Computed values

[rev-vdW-DF2 with HSE06 band edges] orthorhombic GeSe, Al in an interstitial position, using elemental reference phases for the atomic chemical potentials (remark: a lower state may be missing; not checked against measurements): midgap formation energy = 0.79 eV, favoured charge state with the Fermi energy at the middle of the band gap = 1 e
[HSE06] β-SiC, Nb substitutional on C (remark: a charge may not be stable): 300 K emission peak width (FWHM) for capture of a CBM electron by the +2 charge state = 0.41 eV
[CCSD(T)//ωB97X-D3(BJ)] the gas-phase ion-pair formation e⁻ + BHI → BH⁺ + I⁻ + e⁻ (remark: not checked against measurements): thermochemical threshold Eth(0 K) = 9.50 eV
[rev-vdW-DF2] coherent epitaxial Nb film on Al(111) (remark: the same calculation in r2SCAN+rVV10 missed its lab check on wetting; the program warned about an electronic state): mean adatom binding energy in the first ML, gas-phase atom reference (positive = bound) = 6.65 eV